strained cells' stresses (r²SCAN+rVV10) predicts that Sn2SiSe6 (C2/c) has a longitudinal modulus, as AMSET was given it of 31 GPa.
strained cells' stresses (r²SCAN+rVV10) gives GeSeS (I212121) (temperature: 900, bands: hse06, carriers: holes, doping: 19) a longitudinal modulus, as AMSET was given it of 46 GPa.
strained cells' stresses (r²SCAN) gives Y3Au3Sb4 (I-43d) a longitudinal modulus, as AMSET was given it of 143 GPa.
strained cells' stresses (r²SCAN) gives K2ZnO2 (Ibam) a longitudinal modulus, as AMSET was given it of 71 GPa.
strained cells' stresses (r²SCAN) predicts that Sr3Rh(CN)3 (P63/m) has a longitudinal modulus, as AMSET was given it of 93 GPa.
strained cells' stresses (r²SCAN+rVV10) gives zinc-blende CdS (F-43m) (temperature: 300, bands: hse06, carriers: holes, doping: 19) a longitudinal modulus, as AMSET was given it of 84 GPa.
strained cells' stresses (r²SCAN) predicts that Ca3HgO4 (Pmmn) has a longitudinal modulus, as AMSET was given it of 131 GPa.
strained cells' stresses (r²SCAN+rVV10) gives NaSb3O4Cl2 (Amm2) a longitudinal modulus, as AMSET was given it of 105 GPa.